Computed values

scalar-relativistic LDA run on an isolated pair of neutral Al and Pd atoms, lowest electronic state found, spin-unrestricted (remark: unlike r2SCAN's) finished: net unpaired electron count at an internuclear distance of 0.7 Å = 1
HSE06 on r2SCAN geometries run on amorphous form of InGaZnO4, O atom (bonded to 2 In, 1 Ga and 1 Zn; 3.34 Å from the defect) at an O vacancy (charge +2; the missing O was bonded to 3 In and 1 Ga; nearest metals In at 2.2 Å, Ga at 2.2 Å, In at 2.4 Å, In at 2.9 Å and Zn at 3.5 Å) (remark: such values missed their lab check; a learned potential made the glass) finished: C_Q(¹⁷O) = -2.25 MHz